DFT results

We ran PBEsol+DMFT on Mo-site Nb (site 2 of 2) in α-NiMoO4 (dopant: Nb, 12.5%) and found that its maximum long-time d-shell magnetic moment in the paramagnetic phase is 1.826 Bohr magnetons and its largest instantaneous d-shell magnetic moment is 1.884 Bohr magnetons. When a neutral vacant Co site in Fe9Co2Pt [#123] (calculated in a cell of 24 atoms) is calculated with PBEsol+DMFT, the maximum long-time d-shell magnetic moment in the paramagnetic phase is 2.411 Bohr magnetons and the largest instantaneous d-shell magnetic moment is 2.698 Bohr magnetons. When Ni-site Zn (next to 11 Ni and 1 Si) in Ni8Si [#139] (1 of 24 replaced) is calculated with PBEsol+DMFT, the maximum long-time d-shell magnetic moment in the paramagnetic phase is 0.184 Bohr magnetons and the largest instantaneous d-shell magnetic moment is 1.026 Bohr magnetons. When RuCuO4 [#30] is calculated with PBEsol+DMFT, the maximum long-time d-shell magnetic moment in the paramagnetic phase is 0.341 Bohr magnetons and the largest instantaneous d-shell magnetic moment is 1.738 Bohr magnetons. We ran PBEsol+DMFT on a neutral vacant Pd site in ZrCo4Pd [#216] (calculated in a cell of 24 atoms) and found that its maximum long-time d-shell magnetic moment in the paramagnetic phase is 0.708 Bohr magnetons and its largest instantaneous d-shell magnetic moment is 1.568 Bohr magnetons. When TaNb3Ir5 [#44] is calculated with PBEsol+DMFT, the maximum long-time d-shell magnetic moment in the paramagnetic phase is 0.089 Bohr magnetons, the largest instantaneous d-shell magnetic moment is 1.713 Bohr magnetons and the effective mass enhancement is 1.050. We ran PBEsol+DMFT on S-site Se (site 1 of 4) in Zr2TiVS8 [#164] (1 of 24 replaced) and found that its maximum long-time d-shell magnetic moment in the paramagnetic phase is 0.986 Bohr magnetons and its largest instantaneous d-shell magnetic moment is 1.924 Bohr magnetons. We ran PBEsol+DMFT on a neutral vacant Co site (next to 12 Co) in NbCo7 [#225] (calculated in a cell of 32 atoms) and found that its maximum long-time d-shell magnetic moment in the paramagnetic phase is 0.639 Bohr magnetons and its largest instantaneous d-shell magnetic moment is 1.733 Bohr magnetons.